First-principles data

[DFT-r2SCAN] Cs₂AgF₅ (No. 123), Ba on the Cs site, dopant: Ba, 12.5%: lattice constant c = 4.261 Å, mean distance from the doped site to its 10 nearest neighbours = 2.861 Å, change in volume per atom = -2.071 %
[DFT-r2SCAN] cubic Ca₂Sn, P on the Sn site, 1-in-8 replacement: lattice constant a = 7.458 Å, mean distance from the doped site to its 8 nearest neighbours = 3.180 Å, change in volume per atom = -3.384 %
[DFT-r2SCAN] Ba2Zn2O2SeTe (P3m1), (11-20) surface, 4.2 Å film: surface energy = 0.40 J/m2
[PET-OMat-S (machine-learned potential)] YHf₅N₆(010) surface (No. 12), 4.8 Å slab: surface energy = 2.87 J/m2
[DFT-PBEsol] LaAuGa₂Al₄ (No. 123), Hg on the Ga site, 1-in-8 replacement: density of states within about 0.4 eV of the Fermi level = 0.256 states/eV per atom
[SevenNet-0 (machine-learned potential)] RuPtZnAl (No. 216), neutral vacant Al site, 32-site supercell, all Δμ = 0 relative to the elemental phases: defect formation energy = 3.24 eV
[SOGGA] ScPtNiSn (F-43m), (110) surface, 6.8 Å film: density of states within about 0.2 eV of the Fermi level = 0.590 states/eV per atom
[r2SCAN+rVV10] W₂MoCrN₄(112̄0) surface (No. 187), 5.6 Å slab: computed band gap = 0.00 eV
[BEEF-vdW] SrHf₃As₄ (No. 194), neutral vacant As site (next to 6 Hf), 48-site supercell, all Δμ = 0 relative to the elemental phases (remark: doubtful: it includes the strain energy of another functional's geometry): defect formation energy = 2.74 eV
[DFT-PBEsol] Cu₂SiSeTe₂(010) surface (No. 36), 10.5 Å slab: surface energy = 0.19 J/m2
[DFT-r2SCAN] Al₃N₂As (No. 186), Zn on the Al site (next to 4 N), 1-in-24 replacement: lattice constant a = 3.361 Å, lattice constant c = 16.92 Å, mean distance from the doped site to its 4 nearest neighbours = 2.101 Å, change in volume per atom = -0.198 %
[DFT-HSE06] CoC₄N₂H₄Cl₂, Si on the C site in a sheet, 1-in-8 replacement (remark: doubtful: the run may have ended in a false, metastable or unconverged electronic or spin state): computed widest gap near the Fermi level = 2.571 eV, computed gap between filled and empty levels = 2.571 eV, net spin moment of the cell = 4 μB, largest spin moment on one atom = 2.688 μB